Simulation summary

| compound | symmetry | method | result |
|---|---|---|---|
| Rb2NaInO3 | Cmme | r2SCAN | effective hole mass along the crystallographic c axis 3.3 m_0; hole effective mass along the b axis 5.1 m_0; a-axis hole mass mh,a 6.2 m_0 |
| Cs2Rb3NpO6 | C2/m | r2SCAN | hole effective mass along the b axis 2.6 m_0; m* of holes at 16° from the normal to (100) 2.9 m_0; m* of holes at 16° from the c-axis 6.2 m_0 |
| CsBS2 | R-3c | r2SCAN+rVV10 | hole eff. mass (ab plane) 3.3 m_0; effective hole mass along the crystallographic c axis 8.1 m_0 |
| CsOsHBr6 | P-1 | r2SCAN+rVV10 | effective hole mass along a direction 12 degrees from the crystallographic b axis 4.0 m_0; effective mass of holes at an angle of 20° to [11−1] 9.0 m_0; effective mass of holes at an angle of 4° to [101] 19 m_0 |
| K2Ac2US6 | C2/m | r2SCAN+rVV10 | hole effective mass along the b axis 5.2 m_0; a-axis hole mass mh,a 7.2 m_0 |
| Ta2Ir2SnSi | Pm | r2SCAN | hole effective mass along the b axis 0.72 m_0; m* of holes at 8° from the normal to (100) 0.85 m_0; m* of holes at 8° from the c-axis 1.1 m_0 |
| Cu4O3 | I41/amd | r2SCAN | hole eff. mass (ab plane) 2.0 m_0; effective hole mass along the crystallographic c axis 1.6 m_0 |
| NaPb2AcSe4 | I4/mmm | r2SCAN+rVV10 | hole eff. mass (ab plane) 0.16 m_0; effective hole mass along the crystallographic c axis 0.25 m_0 |
| Sr2TcO4 | I4/mmm | r2SCAN | hole eff. mass (ab plane) 1.1 m_0 |
| Cs2MgNiCl6 | P-3m1 | r2SCAN+U+rVV10 | hole eff. mass (ab plane) 2.5 m_0; effective hole mass along the crystallographic c axis 10 m_0 |
| Na2Ca3Br8 | C2/m | r2SCAN+rVV10 | m* of holes at 12° from the normal to (100) 1.5 m_0; hole effective mass along the b axis 7.8 m_0; m* of holes at 12° from the c-axis 8.1 m_0 |
| LiSb3O8 | P21/c | r2SCAN | m* of holes at 18° from the c-axis 2.1 m_0; effective hole mass at right angles to that direction 1.6 m_0 |